## WIr3 in Pm-3m, (111) surface, 6.7 Å film
HSE06 results
work function: 5.4 eV

## YZr4N4 in I4/m, (001) facet, 4.5-Å-thick slab
PBEsol results
E_surf: 1.6 J/m2